In2PSb in P3m1, +1.5% uniaxial strain along [0001], other dimensions held by DFT (PBE) → average distance from each atom to its closest neighbor 2.677 angstrom, smallest first-neighbour distance of antimony 2.807 angstrom, maximum distance from Sb to its first-shell neighbors 2.902 angstrom
trigonal GaB2N2P in P3m1, on the lattice of AlB2N2P by r2SCAN meta-GGA → average distance from each atom to its closest neighbor 1.737 angstrom, mean distance between the gallium site and the 4 closest atoms 1.883 angstrom